Calculated properties

Crystal; Space group; Functional; Volume per atom [Å³ per atom]
Zn₄MgO₅; I4/mmm; MACE-MPA-0 (machine-learned potential); 10.1
Cd4ZnSe2Te3; R3m; DFT-r2SCAN; 31.4